Simulation summary

According to DFT (LDA), a (100)-oriented surface of Lu2MgGe2 [No. 127] (film 14.1 angstroms in thickness) has a calculated energy band gap of 0.00 eV.
At the DFT (PBEsol) level, a (110)-oriented surface of Ag2Au5 [No. 15] (film 9.3 angstroms in thickness) shows a calculated energy band gap of 0.00 eV.
At the HSE06+D3 level, LiH2N [No. 15] shows a calculated energy band gap of 4.09 eV.
According to hybrid DFT (HSE06), Zn2PdTa [No. 123] has a calculated energy band gap of 0.00 eV.
At the hybrid DFT (HSE06) level, the (110) surface of Fe3PtPd2 [Pmmm] (8.7 Å film) shows a calculated energy band gap of 0.00 eV.
At the hybrid DFT (HSE06) level, BeHg3Te3S [R3m] shows a calculated energy band gap of 1.03 eV.
According to hybrid DFT (HSE06), In2CuAgS4 [No. 121] has a calculated energy band gap of 1.14 eV.
According to B3LYP, CuY2S2Te2O14 [No. 2] has a calculated energy band gap of 3.95 eV.
At the optPBE-vdW level, CuAu2 [No. 62] shows a calculated energy band gap of 0.00 eV.
According to vdW-DF3-opt1, the (10-10) surface of TiCoGe [P63mc] (13.7 Å film) has a calculated energy band gap of 0.00 eV.
According to MS1, Sc4HfAl2 [R-3m] has a calculated energy band gap of 0.00 eV.
At the r²SCAN+rVV10 level, a (11-20)-oriented surface of ScYCSe [No. 160] (film 8.9 angstroms in thickness) shows a calculated energy band gap of 0.76 eV.